Simulation summary

* Al6Ir5Mn (Cmmm): DFT (r2SCAN) slope of ln(magnetic moment) vs. ln(volume) 4.63, bulk modulus (K) 227 GPa
* Cr2Ni3Pt3 (Pmmm): DFT (r2SCAN) slope of ln(magnetic moment) vs. ln(volume) 1.57, bulk modulus (K) 204 GPa
* Ti2CuTe4 (Fd-3m): r2SCAN+rVV10 slope of ln(magnetic moment) vs. ln(volume) 1.72, bulk modulus (K) 65.4 GPa
* Al9Pt3Y2 (C2/c): DFT (r2SCAN) slope of ln(magnetic moment) vs. ln(volume) 0.82, bulk modulus (K) 126 GPa